DFT results

The reaction [C6H4N3]* + MoO2Cl2 → Cl* + [C6H4N3]MoO2Cl* at a full inhibitor layer of benzotriazole (bound by benzotriazole → C6H4N3* + ½ H2; 5.0 per nm²), less one molecule per cell, on bare TiN(100) (1.78 nm² cell, gas at 10 Pa) was studied in transition-state theory on r2SCAN+rVV10 (remark: not checked against measurements; an unconfirmed saddle; its electronic state is in doubt; with estimated vibrations), where its base-10 logarithm of the Arrhenius A factor for reaction from the adsorbed precursor state in s⁻¹ at 400 °C equals 10.5 and its common logarithm of the forward reaction rate coefficient (per second, from the adsorbed state) at 400 °C equals 0.6.
Within PBEsol, Si- and Sn-codoped o-HfO$_{2}$ (Pca2₁), Si at 3.12% and Sn at 3.12% of the cation sublattice (fully relaxed, one Hf$_{30}$SiSnO$_{64}$ special quasirandom structure (SQS), single-domain, x_1 along the long axis and x_3 along P, with P referenced to fluorite) (remark: not checked against measurements) is found to have a second-order elastic constant C44 of 85 GPa, a second-order elastic constant C55 of 72 GPa and a second-order elastic constant C66 of 114 GPa.
A substitutional Ni impurity at the Y site in Al$_{3}$YN$_{4}$ [No. 8] (ordered alloy, chemical potentials referenced to the elemental phases) was studied in r2SCAN with HSE06 band edges (remark: not checked against measurements), where its defect formation energy at mid-gap equals 3.25 eV and its thermodynamically stable charge state at E$_{F}$ = E$_{VBM}$ + E$_{g}$/2 equals 0.00 e.
Within r2SCAN-D4/SMD//B3LYP-D4, the aqueous cleavage of the Si-O bond of Si(OH)3-OSi(OSiH3)3 (a cluster model of SiO2) by HF (3 further explicit waters, etchant at 1 mol/L, associative path) (remark: this method missed its lab check; in ωB97M-V/SMD it lies below a neighboring minimum, so is no barrier from that side) is found to have a TS2 free energy referenced to the free reactants (H-transfer step, T = 25 °C) of 14.5 kJ mol⁻¹.
Within r²SCAN, a vacancy of W next to interstitial H in 2H-WSe2 [P63/mmc] (2H polytype, at the measured lattice, charge -1) (remark: such values missed their lab check, which had only other elements; the ground state's spin is unsure) is found to have an initial-state Se 3d core-level binding energy shift relative to the pristine crystal for an atom 2.3 Å from the defect center of -1.06 eV, a Se 3d core-electron binding energy shift ΔCEBE referenced to defect-free bulk (initial-state model, mean of 3 atoms at a distance of 2.4 Å from the defect centre) of -1.08 eV, a W 4f core-electron binding energy shift ΔCEBE referenced to defect-free bulk (initial-state model, mean of 2 atoms at a distance of 2.5 Å from the defect centre) of -0.26 eV, a selenium 3d initial-state chemical shift in binding energy, referenced to the perfect lattice and averaged over the 2 atoms in the lower-valued of 2 distinct sets lying 3.4 Å from the centre of the defect of -1.07 eV, an initial-state ΔE$_{B}$(Se 3d) w.r.t. perfect crystal (avg. of 2 atoms at r = 3.4 Å from defect center, higher-valued of 2 site types at this r) of -0.24 eV and a W 4f core-electron binding energy shift ΔCEBE referenced to defect-free bulk (initial-state model, mean of 2 atoms at a distance of 3.4 Å from the defect centre) of -0.11 eV.
Within B2GP-PLYP-D3(BJ)//ωB97X-D3(BJ), the gas-phase dissociative ionization e⁻ + MoMeCl3 → MoCl3 + CH3⁺ + 2 e⁻ (remark: not checked against measurements) is found to have a minimum energy thermochemically required for the reaction at 0 K of 12.10 eV.
Within r²SCAN, C on Si's site next to S on Si's site in diamond cubic Si [Fd-3m] (charge +1, C3v symmetry, atom: the defect's S, with 3 Si as neighbours) is found to have an ω$_{E}$ (stiffest axis, all other atoms clamped) of 285 1/cm, a single-atom vibrational frequency along the axis of intermediate stiffness with all other atoms frozen of 283 1/cm and an Einstein-oscillator wavenumber ν̃_E for one atom vibrating along its axis of smallest force constant in an otherwise rigid lattice of 210 1/cm.
ML SnS (SnS structure) (zigzag-direction strain of +4%, laterally clamped, geometry optimization from a polar state) was studied in HSE06 on r2SCAN+rVV10 geometries (remark: not checked against measurements), where its valence band maximum at the Γ point with respect to the top-surface vacuum level equals -5.231 eV and its conduction band minimum relative to the vacuum above (at 0.79 of the way from Γ to X) equals -2.932 eV.
the gas-phase dissociative electron attachment e⁻ + Mo(NtBu)2H → Mo(NtBu)2 + H⁻ was studied in r2SCAN-D4//ωB97X-D3(BJ) (remark: not checked against measurements; a ground state's spin is unsure), where its minimum energy thermochemically required for the reaction at 0 K equals 2.41 eV.
(111) cleavage through a layer of substitutional Sc on Cu sites in Cu [No. 225] (Sc areal density 4.52 nm⁻², i.e. 1 per 4 in-plane primitive cells, uncharged cell, interlayer spacing 2.06 Å at the cut) was studied in r²SCAN, where its unrelaxed E$_{sep}$ (opening δ = 0.25 Å) equals 0.244 J m-2, its unrelaxed E$_{sep}$ (opening δ = 0.45 Å) equals 0.614 J m-2, its unrelaxed E$_{sep}$ (opening δ = 0.5 Å) equals 0.714 J m-2, its unrelaxed E$_{sep}$ (opening δ = 0.65 Å) equals 1.009 J m-2, its unrelaxed E$_{sep}$ (opening δ = 0.9 Å) equals 1.459 J m-2 and its unrelaxed E$_{sep}$ (opening δ = 1.4 Å) equals 2.117 J m-2.
Within ωB97M-V/SMD//B3LYP-D4, the breaking of the V-O bond in a cluster model of V$_{2}$O$_{5}$, VO(OH)$_{2}$-OVO(OH)$_{2}$, on reaction with H$_{3}$PO$_{4}$ in the aqueous phase (3 additional explicit waters, etchant concentration 1 mol/L, via initial coordination of the entering group to the metal) (remark: this method missed its lab check; in ωB97M-V/SMD it lies below a neighboring minimum, so is no barrier from that side; includes the metal's uptake of water; the metal may hold too few waters; forms with a further bridge, which can be much lower, were left out) is found to have a TS2 free energy referenced to the free reactants (H-transfer step, T = 25 °C) of 34.6 kJ mol⁻¹.
A primary knock-on arsenic atom in GaAs [No. 216] (144-atom simulation box at 0 K, one trajectory at recoil energy 22.6 eV, 4 bonded Ga neighbours, knock-on along [-0.2 -1 -0.57] at 29° to the direction towards one of them, Ga atom 2.1 Å forward along the recoil axis and 1.2 Å off it) was studied in r2SCAN molecular dynamics, where its distance between the recoiling atom and its original site 59.73 fs into the recoil equals 2.85 Å, its distance between the recoiling atom and its original site 89.58 fs into the recoil equals 3.08 Å, its distance between the recoiling atom and its original site 133.91 fs into the recoil equals 3.08 Å, its distance between the recoiling atom and its original site 201.41 fs into the recoil equals 3.23 Å, its distance between the recoiling atom and its original site 306.41 fs into the recoil equals 3.38 Å and its distance between the recoiling atom and its original site 454.83 fs into the recoil equals 2.60 Å.
Within transition-state theory on optB88-vdW//r2SCAN+rVV10, (cyclopentadienyl)tris(dimethylamido)hafnium adsorbed on a full inhibitor layer of iodoethane (bound by EtI → C2H4* + I* + ½ H2; 2.5 per nm²) on Ru(0001) (clean surface) (1.57 nm² slab cell, gas phase at 10 Pa) (remark: not checked against measurements; with estimated vibrations) is found to have a log10 θ$_{mol}$,eq (fractional, non-reactive) at 250 °C of -6.5.
the gas-phase dissociative ionization e⁻ + Ge(SiH3)2 → Ge(SiH3)⁺ + SiH3 + 2 e⁻ was studied in PBE0-D3(BJ)//ωB97X-D3(BJ) (remark: not checked against measurements), where its minimum energy thermochemically required for the reaction at 0 K equals 10.03 eV.
Within r²SCAN, a substitutional C impurity at the O site adjacent to a substitutional F impurity at the O site in ZrHfO$_{4}$ [No. 7] (polar orthorhombic structure, (001) planes alternately occupied by hafnium and zirconium, -3 charge state, first oxygen site having 2 Hf neighbors at 2.12–2.24 Å and 2 Zr at 2.15–2.26 Å, the second having 2 Hf at 2.04–2.13 Å and 1 Zr at 2.17 Å) (remark: such values missed their lab check) is found to have an initial-state O 1s core-level binding energy shift relative to the pristine crystal for an atom 4.0 Å from the defect center of -0.44 eV, an initial-state O 1s core-level binding energy shift relative to the pristine crystal for an atom 4.1 Å from the defect center of -0.57 eV, an initial-state O 1s core-level binding energy shift relative to the pristine crystal for an atom 4.2 Å from the defect center of -0.34 eV and an initial-state O 1s core-level binding energy shift relative to the pristine crystal for an atom 4.3 Å from the defect center of -0.63 eV.
Within r2SCAN + dilute-defect thermodynamics with r2SCAN vibrations, an Al-on-Zr antisite defect in Al$_{3}$Zr$_{4}$ [No. 191] (site with 2 equivalent positions in the cell and -6m2 symmetry) (remark: not checked against measurements; uses lower magnetic states in which it wasn't relaxed) is found to have a log10 of the equilibrium defect concentration per lattice site at 400 °C in the stoichiometric crystal of -11.0, a log10 of the equilibrium defect concentration per lattice site at 400 °C with 0.2 at.% excess Al of -2.8 and a log10 of the equilibrium defect concentration per lattice site at 400 °C with 0.2 at.% excess Zr of -19.2.
Within PW6B95-D3(BJ)//ωB97X-D3(BJ), the gas-phase oxidative addition Rh(acac)(CO) + SiH4 → RhH(SiH3)(acac)(CO) (acac: acetylacetonate) (remark: the same calculation in ωB97M-V missed its lab check on transition metals' reaction enthalpies; the bond is only partly broken in the product) is found to have a H(products) − H(reactants) at 298 K of -153.2 kJ mol⁻¹.
The reaction F* + HfCl4 → Cl* + HfFCl3 on amorphous SiO2 with 4.1 F per nm² (1.45 nm² cell, gas at 10 Pa) was studied in transition-state theory on r2SCAN+rVV10 (remark: this method missed its lab check on sticking probabilities; an unconfirmed saddle; one patch of a glass that a learned potential made; the slab has a lower form; with estimated vibrations), where its activation energy of the reaction from the adsorbed state, from the local Arrhenius slope at 250 °C equals 0.97 eV, its base-10 logarithm of the Arrhenius A factor for reaction from the adsorbed precursor state in s⁻¹ at 250 °C equals 12.2, its common logarithm of the forward reaction rate coefficient (per second, from the adsorbed state) at 250 °C equals 2.9, its log10 of the rate constant of the reverse reaction in s⁻¹ at 250 °C equals 8.2 and its log10 of the reaction probability at 250 °C equals -8.7.
Within r2SCAN+rVV10, tBuNH2 adsorbed on fluorinated monoclinic HfO2(-111), with 18.3 F per nm² (associative (non-dissociative) adsorption at 0.76 nm⁻²) (remark: the surface is metastable, as it has a lower form; a bond of the surface opens) is found to have a shortest N(adsorbate)-Hf(surface) bond length of 2.34 Å, a shortest N-H···F hydrogen bond length, from adsorbate H to acceptor F of 1.97 Å, a largest change in d(C–N) from the free to the adsorbed molecule of 0.046 Å, a maximum change in C–C bond length upon adsorption of -0.010 Å and a largest change in d(N–H) from the free to the adsorbed molecule of 0.010 Å.
Within harmonic transition-state theory on rev-vdW-DF2, the reaction MoBr4* + SiCl3* → MoBr3* + SiBrCl3* on Si-terminated Mo3Si(110) (remark: this method missed its lab check on barriers) is found to have a log10 of the site-normalized forward rate constant in s⁻¹ at unit coverages, 200 °C of 3.0, a log10 of the site-normalized forward rate constant in s⁻¹ at unit coverages, 300 °C of 4.7 and a log10 of the site-normalized forward rate constant in s⁻¹ at unit coverages, 400 °C of 5.9.
the fourth transition state in the aqueous cleavage of the Si-O bond of Si(OH)F2-OH by F⁻ (3 further explicit waters, etchant at 1 mol/L, associative path; at this point: Si-O breaks) was studied in B3LYP-D4/C-PCM, where its Si-O bond distance (bond to the leaving group) equals 2.467 Å and its magnitude of the imaginary vibrational frequency equals 94 1/cm.
a-Ru$_{2}$Al$_{3}$ (prepared by the melt-quenching technique) was studied in LDA on PBEsol geometries (remark: a learned potential made the glass), where its D(E$_{F}$) equals 0.45 states/(eV atom) and its energy above the I4/mmm crystal equals 0.282 eV/atom.
Within r2SCAN with HSE06 band edges, a substitutional Ti impurity at the B site in cubic BP (under the most favourable growth conditions for the dopant, Δμ_Ti = -2.24 eV and Δμ_B = -0.56 eV relative to the elemental phases) (remark: not converged with the cell's size; not checked against measurements) is found to have a defect formation energy at the valence band maximum (q = +1) of 4.42 eV, a defect formation energy at the valence band maximum (q = -1) of 8.31 eV and a defect formation energy at mid-gap of 5.40 eV.
gaseous BaCl (name: barium monochloride) was studied in ωB97M-V without VV10//ωB97X-D3(BJ), where its net dipole moment equals 4.39 D.
Within one-shot HSE06 on r2SCAN+rVV10 orbitals and geometries, an unsupported (101) thin film of I41/amd anatase TiO$_{2}$ with a thickness of 4 metal-atom layers (2×1 periodicity, peroxide formed by adding 2 O to each face per 39 Å² cell) (remark: not checked against measurements; one-shot gaps come out too wide in this compound; the k-mesh can miss a band edge) is found to have a mean electron affinity χ of the two faces, referenced to the bulk conduction band minimum of 4.31 eV.
gaseous SeCl(OiPr) (name: chloro(isopropoxo)selenium) was studied in ωB97M-V//ωB97X-D3(BJ), where its energy of the optimised anion relative to the vertically formed anion equals -1.59 eV.
Within a collision-limit estimate on ωB97M-V//PBE0-D3(BJ), the gas-phase reaction TiCp(OiPr)3 → TiCp(OiPr)2 + OiPr (remark: not checked against measurements) is found to have a log10 of an upper bound on the high-pressure rate constant in s⁻¹ at 200 °C of -17.8, a log10 of an upper bound on the high-pressure rate constant in s⁻¹ at 300 °C of -11.1 and a log10 of an upper bound on the high-pressure rate constant in s⁻¹ at 400 °C of -6.5.
Within ωB97M(2) with measured sublimation enthalpies, the reaction IrH(CO)4(g) → Ir(s) + 4 CO(g) + 1/2 H2(g) (remark: the same calculation in ωB97M-V missed its lab check) is found to have a ΔH_298K for the reaction of 2.29 eV.
Ruddlesden-Popper Ca3Hf2O7 ((001) film at +2% biaxial strain, space group Cmc21) was studied in PBEsol (remark: not checked against measurements), where its softest optical mode frequency at Γ (24 atoms per cell, LO-TO splitting not included) equals 71 1/cm and its highest Γ-point optical phonon frequency (24-atom cell, without LO-TO splitting) equals 747 1/cm.
Within HSE06, interstitial Na in wurtzite InN [P63mc] is found to have a distance between Na and its nearest neighbor N in the +1 charge state of 2.28 Å.
Within rev-vdW-DF2, the reaction AlH2(iPr-amd)* → AlH(iPr-amd)* + H* on Al/Ni-terminated NiAl(110) (iPr-amd: N,N'-diisopropylacetamidinate) (remark: this method missed its lab check) is found to have an activation barrier relative to the adsorbed reactant of 0.05 eV and a transition-state energy relative to the gas-phase reactant of -2.24 eV.
Within rev-vdW-DF2, CF$_{3}$COOH at bare θ-TaN(0001) with Ta termination (associative (non-dissociative) adsorption at 1.12 nm⁻²) (remark: the surface is metastable, as it has a lower form; at best metastable, as a reacted form is lower in r2SCAN+rVV10) is found to have a shortest C(adsorbate)-Ta(surface) bond length of 2.19 Å.